Calculated properties

formula	symmetry	case	method	remark	result
hcp zinc	P6₃/mmc	under uniaxial strain of +3.6% in the [112̄0] direction	GGA-PBEsol	doubtful: the k-mesh, or the interpolation on it, may be too coarse	strain-induced change in total energy 7.893 meV per atom; longitudinal stress in uniaxial tension (+) or compression (−) 3.287 GPa
B2 TiRu	Pm-3m	+1% biaxial strain in the (001) plane	MACE-MPA-0 (machine-learned potential)	-	strain-induced change in total energy 4.157 meV per atom; direction-averaged in-plane stress σip (positive for tension) 4.522 GPa
hexagonal close-packed rhenium	-	+2.4% isotropic strain within the (0001) plane	PET-OMAD-S (machine-learned potential)	-	strain-induced change in total energy 27.91 meV per atom; direction-averaged in-plane stress σip (positive for tension) 11.88 GPa
antifluorite sodium telluride	-	under uniaxial strain of +0.8% in the [110] direction	PET-OMat-S (machine-learned potential)	-	strain-induced change in total energy 0.173 meV per atom; longitudinal stress in uniaxial tension (+) or compression (−) 0.213 GPa
ordered CdS₀.₅Te₀.₅	P4̄m2	-0.75% isotropic strain within the (001) plane	GGA-PBE	-	strain-induced change in total energy 0.398 meV per atom; direction-averaged in-plane stress σip (positive for tension) -0.319 GPa
ordered ZnS₀.₅Te₀.₅	P3m1	+2% isotropic strain within the (0001) plane	GGA-PBE	-	strain-induced change in total energy 5.722 meV per atom; direction-averaged in-plane stress σip (positive for tension) 2.023 GPa
GaAlN2	P3m1	-1.2% biaxial strain in the (0001) plane	PET-OMat-S (machine-learned potential)	-	strain-induced change in total energy 4.487 meV per atom; direction-averaged in-plane stress σip (positive for tension) -5.467 GPa
BN	F-43m	-3% uniaxial strain along [110], other dimensions held	GGA-PBEsol	-	strain-induced change in total energy 16.75 meV per atom; longitudinal stress in uniaxial tension (+) or compression (−) -31.24 GPa
zincblende indium phosphide	F4̄3m	under uniaxial strain of +2% in the [111] direction	LDA	-	strain-induced change in total energy 3.214 meV per atom; longitudinal stress in uniaxial tension (+) or compression (−) 2.285 GPa
rocksalt lead selenide	-	under uniaxial strain of -3% in the [001] direction	GFN1-xTB (tight binding)	-	strain-induced change in total energy 23.13 meV per atom; longitudinal stress in uniaxial tension (+) or compression (−) -10.01 GPa
GaBP₂	R3m	[0001]–[11̄00] shear strain: +1.8%	LDA	-	strain-induced change in total energy 1.175 meV per atom; shearing stress (τ) 1.355 GPa
wurtzite gallium nitride	P6₃mc	under uniaxial strain of -1% in the [0001] direction	LDA	-	strain-induced change in total energy 1.260 meV per atom; longitudinal stress in uniaxial tension (+) or compression (−) -3.599 GPa